Relaxed structures from a DFT study of Al on Ga's site next to interstitial N in GaN (P63mc)

They can include metastable forms, forms that only their symmetry keeps from distorting, and reference structures, such as a clean host or a free molecule. Many lattices were held, and may come from another functional. Learned potentials proposed many of the starting structures, and made any amorphous part.

A supercell with the defect (1 Al, 35 Ga and 37 N atoms, net moment 1 μB), relaxed in r2SCAN:
73
Lattice="-7.9599 2.7574 5.1846 7.9599 -2.7574 5.1846 4.7759 8.2721 5.1846" pbc="T T T"
N -0.083 1.959 1.952
Ga -1.616 0.935 2.589
Ga 1.497 1.112 2.626
N -1.59 0.917 4.54
N 1.593 0.938 4.543
N 4.778 0.916 4.536
N 6.39 -1.844 4.554
N -3.185 3.669 4.553
N -0.001 3.694 4.553
N 3.197 3.688 4.554
Ga 4.804 -0.914 5.19
Ga -3.207 1.818 5.177
Ga 3.201 1.846 5.182
Ga 6.367 1.842 5.183
Ga -0.014 1.85 5.188
Ga -1.601 4.596 5.194
Ga 1.598 4.597 5.196
Ga 4.789 4.626 5.184
Ga 3.222 7.349 5.198
N 7.029 7.275 6.791
N 5.743 7.673 7.031
N 4.771 -0.897 7.125
N -3.052 1.813 7.133
N 0.044 1.846 7.129
N 3.202 1.851 7.127
N 6.337 1.888 7.135
N 8.01 4.529 7.134
N -4.794 4.588 7.143
N -1.606 4.589 7.143
N 1.586 4.592 7.145
N 4.766 4.638 7.144
N -0.043 7.331 7.12
N 3.055 7.369 7.142
Ga 1.622 0.926 7.75
Ga 0.01 9.176 7.719
Ga -1.503 0.905 7.79
Ga 4.777 0.93 7.783
Ga 7.923 1.001 7.786
Ga -3.193 3.645 7.769
Ga 9.596 3.633 7.783
Ga -0.005 3.675 7.78
Ga 3.182 3.676 7.78
Ga 6.362 3.715 7.778
Ga 8.208 6.304 7.848
Ga -4.768 6.429 7.786
Ga -1.612 6.422 7.787
Ga 1.524 6.427 7.788
Ga 4.577 6.427 7.857
N -0.005 9.18 9.638
N 1.599 0.909 9.697
N -0.002 3.678 9.729
N 3.184 3.666 9.732
N 6.365 3.677 9.727
N 9.578 3.672 9.731
N -1.594 6.436 9.738
N 1.586 6.428 9.738
N 7.984 6.418 9.75
N -3.12 9.216 9.716
N 4.755 6.418 9.771
Al -1.551 10.145 10.237
Ga 6.367 7.353 10.331
Ga 0.016 1.834 10.374
Ga 3.176 1.82 10.368
Ga 1.59 4.589 10.37
Ga 4.772 4.576 10.385
Ga 7.969 4.565 10.372
Ga -0.002 7.369 10.357
Ga 3.166 7.36 10.389
N 1.604 4.573 12.322
N 4.771 4.583 12.328
N 3.205 7.342 12.333
N 6.377 7.358 12.284
Ga 4.8 6.425 12.948

A supercell with the defect (1 Al, 35 Ga and 37 N atoms, net moment 1 μB), relaxed in HSE06:
73
Lattice="-7.9599 2.7574 5.1846 7.9599 -2.7574 5.1846 4.7759 8.2721 5.1846" pbc="T T T"
N -0.082 1.959 1.954
Ga -1.615 0.936 2.588
Ga 1.496 1.116 2.63
N -1.587 0.917 4.541
N 1.593 0.943 4.548
N 4.778 0.917 4.537
N 6.389 -1.843 4.554
N -3.185 3.67 4.552
N -0.001 3.696 4.553
N 3.197 3.689 4.555
Ga 4.802 -0.913 5.186
Ga -3.202 1.82 5.174
Ga 3.201 1.848 5.182
Ga 6.367 1.843 5.183
Ga -0.014 1.853 5.189
Ga -1.601 4.597 5.193
Ga 1.599 4.598 5.196
Ga 4.79 4.627 5.186
Ga 3.224 7.351 5.2
N 7.004 7.248 6.78
N 4.772 -0.897 7.121
N -3.058 1.814 7.133
N 0.04 1.846 7.131
N 3.201 1.851 7.129
N 6.337 1.887 7.136
N 8.012 4.525 7.134
N -4.796 4.587 7.145
N -1.606 4.59 7.144
N 1.586 4.592 7.147
N 4.766 4.639 7.148
N -0.041 7.332 7.118
N 3.058 7.369 7.145
N 5.751 7.672 7.06
Ga 1.62 0.928 7.748
Ga 0.013 9.176 7.715
Ga -1.508 0.907 7.788
Ga 4.777 0.929 7.78
Ga 7.923 1 7.785
Ga -3.193 3.647 7.768
Ga 9.597 3.632 7.784
Ga -0.005 3.676 7.78
Ga 3.181 3.676 7.78
Ga 6.362 3.713 7.778
Ga 8.203 6.301 7.838
Ga -4.767 6.43 7.786
Ga -1.611 6.424 7.786
Ga 1.526 6.428 7.786
Ga 4.577 6.426 7.862
N 0.008 9.175 9.632
N 1.599 0.911 9.697
N -0.002 3.677 9.73
N 3.184 3.665 9.734
N 6.365 3.679 9.728
N 9.579 3.673 9.733
N -1.594 6.437 9.738
N 1.587 6.427 9.737
N 7.981 6.42 9.741
N -3.122 9.215 9.716
N 4.752 6.418 9.776
Al -1.541 10.139 10.218
Ga 6.365 7.356 10.331
Ga 0.014 1.833 10.377
Ga 3.176 1.819 10.369
Ga 1.59 4.588 10.37
Ga 4.771 4.576 10.385
Ga 7.969 4.567 10.369
Ga 0 7.366 10.356
Ga 3.165 7.361 10.39
N 1.605 4.574 12.324
N 4.771 4.583 12.329
N 3.204 7.344 12.335
N 6.378 7.358 12.287
Ga 4.798 6.426 12.946

A supercell with the defect (1 Al, 35 Ga and 37 N atoms, net moment 1 μB), relaxed in PBEsol:
73
Lattice="-7.9599 2.7574 5.1846 7.9599 -2.7574 5.1846 4.7759 8.2721 5.1846" pbc="T T T"
N -0.086 1.962 1.951
Ga -1.615 0.936 2.589
Ga 1.495 1.123 2.626
N -1.589 0.917 4.54
N 1.593 0.94 4.544
N 4.777 0.916 4.535
N 6.389 -1.844 4.553
N -3.186 3.668 4.551
N -0.002 3.695 4.553
N 3.197 3.689 4.555
Ga 4.801 -0.914 5.186
Ga -3.205 1.819 5.178
Ga 3.201 1.847 5.182
Ga 6.365 1.842 5.183
Ga -0.015 1.851 5.187
Ga -1.602 4.596 5.194
Ga 1.598 4.596 5.197
Ga 4.789 4.627 5.187
Ga 3.223 7.35 5.2
N 7.029 7.276 6.784
N 4.771 -0.898 7.122
N -3.054 1.812 7.132
N 0.041 1.847 7.128
N 3.202 1.852 7.126
N 6.334 1.888 7.134
N 8.011 4.52 7.133
N -4.795 4.589 7.144
N -1.608 4.588 7.143
N 1.586 4.591 7.146
N 4.767 4.639 7.146
N -0.042 7.329 7.118
N 3.059 7.37 7.143
N 5.753 7.673 7.056
Ga 1.621 0.93 7.747
Ga 0.013 9.174 7.715
Ga -1.505 0.905 7.79
Ga 4.776 0.929 7.782
Ga 7.922 1.004 7.786
Ga -3.196 3.644 7.767
Ga 9.597 3.631 7.786
Ga -0.007 3.676 7.78
Ga 3.182 3.677 7.781
Ga 6.361 3.713 7.779
Ga 8.201 6.298 7.838
Ga -4.767 6.43 7.788
Ga -1.611 6.422 7.787
Ga 1.526 6.427 7.787
Ga 4.579 6.425 7.865
N 0.008 9.171 9.634
N 1.596 0.92 9.693
N -0.004 3.679 9.729
N 3.185 3.665 9.733
N 6.364 3.678 9.727
N 9.579 3.672 9.732
N -1.595 6.437 9.738
N 1.588 6.426 9.736
N 7.981 6.417 9.744
N -3.124 9.215 9.717
N 4.752 6.417 9.779
Al -1.54 10.145 10.22
Ga 6.366 7.354 10.33
Ga 0.012 1.835 10.375
Ga 3.175 1.819 10.37
Ga 1.591 4.587 10.37
Ga 4.771 4.575 10.388
Ga 7.968 4.564 10.37
Ga -0.001 7.363 10.358
Ga 3.164 7.36 10.391
N 1.606 4.572 12.322
N 4.771 4.583 12.33
N 3.204 7.343 12.335
N 6.378 7.358 12.287
Ga 4.799 6.425 12.947

A supercell with the defect (1 Al, 35 Ga and 37 N atoms, net moment 1 μB), relaxed in RPBE:
73
Lattice="-7.9599 2.7574 5.1846 7.9599 -2.7574 5.1846 4.7759 8.2721 5.1846" pbc="T T T"
N -0.083 1.959 1.95
Ga -1.614 0.931 2.589
Ga 1.504 1.115 2.62
N -1.592 0.916 4.539
N 1.593 0.934 4.537
N 4.777 0.913 4.534
N 6.39 -1.846 4.555
N -3.186 3.667 4.553
N -0.001 3.693 4.553
N 3.196 3.689 4.555
Ga 4.804 -0.916 5.19
Ga -3.211 1.817 5.181
Ga -0.016 1.848 5.183
Ga 3.201 1.844 5.178
Ga 6.365 1.839 5.183
Ga -1.602 4.594 5.194
Ga 1.598 4.596 5.197
Ga 4.789 4.626 5.185
Ga 3.226 7.346 5.199
N 7.057 7.33 6.798
N 5.737 7.664 7.012
N 4.771 -0.9 7.127
N -3.043 1.811 7.134
N 0.047 1.846 7.125
N 3.204 1.849 7.124
N 6.335 1.887 7.135
N 8.004 4.531 7.135
N -4.79 4.596 7.143
N -1.607 4.588 7.143
N 1.586 4.591 7.147
N 4.766 4.633 7.144
N -0.045 7.331 7.123
N 3.054 7.366 7.142
Ga 1.624 0.927 7.747
Ga 0.008 9.176 7.72
Ga -1.498 0.902 7.791
Ga 4.778 0.927 7.784
Ga 7.923 1.003 7.787
Ga -3.195 3.642 7.766
Ga 9.594 3.635 7.784
Ga -0.007 3.674 7.779
Ga 3.181 3.674 7.779
Ga 6.36 3.713 7.78
Ga 8.205 6.308 7.849
Ga -4.767 6.434 7.788
Ga -1.613 6.42 7.789
Ga 1.522 6.425 7.79
Ga 4.579 6.419 7.858
N -0.013 9.181 9.644
N 1.597 0.914 9.692
N -0.004 3.677 9.728
N 3.184 3.665 9.732
N 6.365 3.676 9.728
N 9.579 3.672 9.732
N -1.595 6.434 9.739
N 1.584 6.429 9.74
N -3.117 9.216 9.717
N 4.755 6.417 9.773
N 7.981 6.416 9.752
Al -1.552 10.154 10.237
Ga 6.367 7.352 10.33
Ga 0.015 1.833 10.373
Ga 3.175 1.818 10.369
Ga 1.589 4.588 10.369
Ga 4.771 4.574 10.386
Ga 7.969 4.563 10.373
Ga -0.006 7.369 10.36
Ga 3.165 7.36 10.39
N 1.604 4.575 12.321
N 4.772 4.584 12.329
N 3.205 7.341 12.334
N 6.377 7.358 12.284
Ga 4.801 6.425 12.949
